{"formula": "Ru(101̄0) with a terrace Cl density of 1.1 per nm²", "case": "etch step *RuO2 + *Cl → RuO2Cl(g) (the Ru is an adatom, and takes Cl from the terrace), surface unit cell of 0.92 nm²", "xc": "r2SCAN+rVV10", "remark": "its electronic state is in doubt; r2SCAN+rVV10's magnetism here may be an artefact", "r(Ru-Cl) at the TS, bond formed [angstrom]": 3.17, "r(Ru-Cl) at the TS, bond broken [angstrom]": 3.62, "lower bound on the barrier's imaginary frequency along the reaction coordinate at the transition state [cm^-1]": 64}